1. trigonal Cu6TeSe5 in No. 156: PW91 density of states within about 0.4 eV of the Fermi level 0.357 states/eV per atom
2. monoclinic CuCr2S2Te2 in No. 8, -2.25% biaxial strain in the (100) plane: PBEsol density of states within about 0.4 eV of the Fermi level 0.356 states/eV per atom, spin polarisation near the Fermi level 33.89 %, largest spin moment on one atom 2.779 μB, energy relative to the unstrained cell 7.683 meV/atom, mean in-plane stress, positive in tension -2.742 GPa
3. cubic GaSb in No. 205: r2SCAN density of states within about 0.4 eV of the Fermi level 0.134 states/eV per atom
4. trigonal MgCd2Sn3O6 in No. 156, on the lattice of MgCd2Zn3O6: PBE density of states within about 0.4 eV of the Fermi level 0.211 states/eV per atom
5. orthorhombic Co2Ge in No. 62: PBEsol density of states within about 0.4 eV of the Fermi level 1.063 states/eV per atom, spin polarisation near the Fermi level -16.54 %, largest spin moment on one atom 0.505 μB
6. MnFe2Pt2Co7 in Pmm2: BLYP density of states within about 0.4 eV of the Fermi level 1.154 states/eV per atom, spin polarisation near the Fermi level -44.37 %, largest spin moment on one atom 3.291 μB
7. Nb2CN in Cmmm, +0.75% shear strain between [010] and [001]: PBEsol density of states within about 0.4 eV of the Fermi level 0.397 states/eV per atom, energy relative to the unstrained cell 0.273 meV/atom, shear stress 1.051 GPa
8. rhombohedral Nb2Si4C5 in No. 166: rev-vdW-DF2 density of states within about 0.4 eV of the Fermi level 0.217 states/eV per atom
9. orthorhombic Cu2SnO4 in No. 55: PBEsol density of states within about 0.4 eV of the Fermi level 0.512 states/eV per atom, spin polarisation near the Fermi level -47.60 %, largest spin moment on one atom 0.562 μB
10. trigonal HfMo2ReS8 in No. 156: LDA density of states within about 0.4 eV of the Fermi level 0.283 states/eV per atom, largest spin moment on one atom 0.000 μB
11. ZnMn2Te3 in P-3m1: PBEsol density of states within about 0.4 eV of the Fermi level 0.337 states/eV per atom, largest spin moment on one atom 3.949 μB
12. monoclinic ZrV3O8 in No. 12, -2% uniaxial strain along [010]: PBE density of states within about 0.4 eV of the Fermi level 0.514 states/eV per atom, spin polarisation near the Fermi level 95.81 %, largest spin moment on one atom 1.048 μB, energy relative to the unstrained cell 2.972 meV/atom, uniaxial stress, positive in tension -5.180 GPa
13. monoclinic Pt8GeSi7 in No. 6, -2.25% biaxial strain in the (010) plane: r2SCAN density of states within about 0.4 eV of the Fermi level 0.224 states/eV per atom, mean in-plane stress, positive in tension -5.492 GPa
14. orthorhombic Li7Ge2 in No. 65, on the lattice of Li7Sn2: AM05 density of states within about 0.4 eV of the Fermi level 0.177 states/eV per atom
15. hexagonal TaNb3N4 in No. 187: r2SCAN density of states within about 0.4 eV of the Fermi level 0.082 states/eV per atom, energy relative to the Fmm2 order -1.036 meV/atom
16. rhombohedral CoNiSi4 in No. 166: PW91 density of states within about 0.4 eV of the Fermi level 0.218 states/eV per atom
17. hexagonal NbW2C3 in No. 187, P3m1 order with 33% unlike pairs: rSCAN (remark: doubtful) density of states within about 0.4 eV of the Fermi level 0.292 states/eV per atom
18. ZnCdNi4O8 in I-4m2: PBE density of states within about 0.4 eV of the Fermi level 0.489 states/eV per atom, spin polarisation near the Fermi level 82.82 %, largest spin moment on one atom 0.772 μB
19. cubic ZnFe2Se4 in No. 227, spins ferromagnetic: PBE (remark: doubtful: the average over energy may be far from the value at the Fermi level itself, and can even change the other way) density of states within about 0.4 eV of the Fermi level 0.882 states/eV per atom, spin polarisation near the Fermi level -71.82 %
20. MnP-type NiSi in No. 62: PBE density of states within about 0.4 eV of the Fermi level 0.291 states/eV per atom
21. monoclinic FeCo2Pt in No. 8, +1.5% uniaxial strain along [001]: PBEsol density of states within about 0.4 eV of the Fermi level 1.078 states/eV per atom, spin polarisation near the Fermi level -60.84 %, largest spin moment on one atom 2.864 μB
22. monoclinic TiNbWN3 in No. 6: r2SCAN+rVV10 density of states within about 0.4 eV of the Fermi level 0.211 states/eV per atom
23. NbAl5 in P6322, +1.6% uniaxial strain along [0001]: PBEsol (remark: doubtful: the average over energy may be far from the value at the Fermi level itself, and can even change the other way) density of states within about 0.4 eV of the Fermi level 0.508 states/eV per atom
24. antiperovskite Fe3GaC, spins alternating (111) planes: PBEsol density of states within about 0.4 eV of the Fermi level 1.051 states/eV per atom, largest spin moment on one atom 1.112 μB, energy relative to the ferromagnetic start 32.42 meV per Fe atom
25. V2TaMoP4 in P-6m2, -2% biaxial strain in the (0001) plane: PBE density of states within about 0.4 eV of the Fermi level 0.390 states/eV per atom, energy relative to the unstrained cell 10.33 meV/atom, mean in-plane stress, positive in tension -5.870 GPa
26. monoclinic MoV3O8 in No. 12, +1.5% biaxial strain in the (001) plane: PBEsol density of states within about 0.4 eV of the Fermi level 0.603 states/eV per atom, spin polarisation near the Fermi level 44.49 %, largest spin moment on one atom 0.947 μB, energy relative to the unstrained cell 3.252 meV/atom, mean in-plane stress, positive in tension 3.659 GPa
27. trigonal ZrPt3Se5Te3 in No. 156: PBEsol density of states within about 0.4 eV of the Fermi level 0.336 states/eV per atom
28. hexagonal LaFe3Si2 in No. 191, -2.4% biaxial strain in the (0001) plane: PBE density of states within about 0.4 eV of the Fermi level 0.850 states/eV per atom, largest spin moment on one atom 1.581 μB, mean in-plane stress, positive in tension -6.197 GPa
29. orthorhombic PtNi2GeSi2 in No. 25, at 4 GPa: LDA density of states within about 0.4 eV of the Fermi level 0.264 states/eV per atom
30. rutile VO2 in P42/mnm, started as P21/c: PBEsol density of states within about 0.4 eV of the Fermi level 0.555 states/eV per atom, spin polarisation near the Fermi level 78.78 %, largest spin moment on one atom 1.033 μB
31. VHf7Si8 in Pmmm: PBEsol density of states within about 0.4 eV of the Fermi level 0.555 states/eV per atom
32. Pd3P in I-4: PBEsol density of states within about 0.4 eV of the Fermi level 0.404 states/eV per atom